Calculated properties

## a-SiO2 (4.1 OH/nm²), band of the rock of CH3 bonded to C (mixed with the C-C stretch of CH3 bonded to C; 2 modes per cell) at the reacting site before the step O-H* + O-Ru(EtCp)* → (O)2Ru* + EtCpH (earlier: Ru(EtCp)(dmpd) binds at O-H and loses dmpd as Hdmpd; dmpd = 2,4-dimethylpentadienyl), slab model with a cell area of 1.5 nm²
r2SCAN+rVV10 results
remark: not checked against measurements; one small patch, and a learned potential made the glass
IR intensity per cell from the dynamic dipole normal to the surface: 1.5 km/mol

## clean Si(001)-(2×1) surface, band of the Ge-H stretch of GeH2 bonded to C and Si (the lower in wavenumber of 2 such; one mode per cell) at the reacting site after the step GeH3CH3(g) → GeH2CH3* + H* (at the two atoms of one dimer (bare Si and bare Si)), slab model with a cell area of 2.4 nm²
r2SCAN+rVV10 results
remark: not checked against measurements; the product may have lower forms
IR intensity per cell from the dynamic dipole normal to the surface: 0.6 km/mol

## bare Rh(111), band of the symmetric Rh-F stretch of F bonded to three Rh (one mode per cell) at the reacting site after the step MoF6 → MoF5* + F*, 1.0 nm² cell
DFT (PBEsol) results
remark: not checked against measurements; the product may have lower forms
IR intensity per cell from the dynamic dipole normal to the surface: 5.0 km/mol

## hydroxylated α-Al2O3(0001) slab bearing 15.3 bridging OH per square nanometer of surface, band of the O-H stretch of OH bonded to two Al (one mode per cell) at the reacting site after the step O-H* + O-Hf(OH)3* → (O)2Hf(OH)2* + H2O (earlier: HfCl4 binds at O-H and loses Cl as HCl, then H2O replaces the grafted group's Cl with OH, releasing HCl (three times)), slab model with a cell area of 1.4 nm²
rev-vdW-DF2 results
remark: not checked against measurements; the product may have lower forms
IR intensity per cell from the dynamic dipole normal to the surface: 7.3 km/mol